First-principles data

| Formula | Space group | System | Theory | Remark | ΔH$_f$ [eV/atom] |
|---|---|---|---|---|---|
| CuRuW$_2$ | Cmmm | - | PBEsol | - | 0.19 |
| Al$_2$In$_6$O | Fm-3m | - | r²SCAN | - | -0.02 |
| SbAsP6 | R3 | - | BLYP+D3(BJ)+SOC | - | 0.09 |
| sodium hexachloroplumbate | P-3m1 | - | PBEsol | - | -1.15 |
| CTiV | P-3m1 | superlattice with 2/2 periodicity | HSE06 | doubtful: it includes the strain energy of another functional's geometry | -0.67 |
| Bi$_5$Ti$_2$O$_{12}$ | C2/m | - | MACE-MPA-0 (machine-learned potential) | - | -1.96 |
| ZrTe$_2$S$_6$ | C2/m | - | optB88-vdW | - | -0.60 |
| BiAgF$_4$ | I4$_1$/amd | - | HSE06 | - | -2.00 |
| In2 S1 Se1 Te1 | P2_1/m, #11 | - | LDA | doubtful: it includes the strain energy of another functional's geometry | -0.42 |
| YSF | P63mc | - | PET-MAD-S 1.6 (machine-learned potential) | - | -3.29 |
| ZrSc$_2$Ba$_3$S$_9$ | P-3m1 | - | MS-PBEl | doubtful: it includes the strain energy of another functional's geometry | -1.77 |
| Ni$_3$W | I4/mmm | - | MS2 | doubtful: it includes the strain energy of another functional's geometry | -0.04 |